DFT results

Within r²SCAN, TlCeP2S6 (space group P2_1/c, No. 14) is found to have a C46 of -6.3 GPa.